Simulation summary

r²SCAN run on TiWNi6 (001) (space group Pmm2, No. 25) (remark: on the first side of (001), O next to Ni and Ti, H to Ni) finished: r2SCAN final-state (FS) energy of H2O split into neighbouring adsorbates = -1.86 eV